CaCdMg₂Se₄ (space group No. 8), +3% biaxial strain in (001), no Poisson relaxation
functional: r2SCAN
hole mass (harmonic mean over directions): 0.863 m_e
energy relative to the unstrained cell: 14.58 meV/atom
mean in-plane stress, positive in tension: 2.627 GPa